Computed values

Compound  Symmetry  System  Functional  E_surf [J/m2]
Lu₃P₂Se  P3̄m1, no. 164  (101̄3)-oriented surface  DFT-r2SCAN  0.97